DFT results

Calculations on LaYO₃ (Cm, #8) with the RPA on formation and cohesion (on r2SCAN's orbitals) yield a formation energy by the RPA of -3.72 eV per atom.
Calculations on BiScSnO₅ (Pbam, #55) with r2SCAN+rVV10 yield a density of 7.08 g/cm³, an energy above competing phases of 59 meV/atom and a cohesive energy of 5.40 eV/atom.